DFT results

When VWN2 (P6_3/mmc, No. 194) is calculated with PET-OMat-S (machine-learned potential), the stiffness matrix element C44 is 269.0 GPa, the Poisson's ratio (Voigt–Reuss–Hill average) is 0.218, the speed of sound (longitudinal, polycrystalline) is 7.768 km/s, the polycrystalline shear wave velocity is 4.667 km/s and the ΘD (elastic) is 727.5 K.